{"formula": "monoclinic Ta2Nb3N5", "sg": "C2/m, No. 12", "xc": "PET-OMat-S (machine-learned potential)", "average volume per atom [Å³ per atom]": 11}